Calculated properties

- rhombohedral SrBi₂O₄ (space group R-3m): rVV10 calculated E_g (direct) 2.608 eV
- monoclinic Ga₂AlP₂Sb (space group Cm), (010) surface plane, 6.0 Å thick layer: HSE calculated E_g (direct) 1.087 eV